Computed values

Calculations on Sb on Si's site next to a vacancy of Si in diamond cubic Si [Fd-3m] (charge -2, spin 1/2, about D3d symmetry, nucleus: Si with 4 Si at 2.36 Å, 3.84 Å from the atom with the most spin, mean of 6 alike) with HSE06 (remark: probably depends on the cell's size; sensitive to the k-mesh) yield a N↑ − N↓ in the atom's Voronoi cell of 0.002 electrons.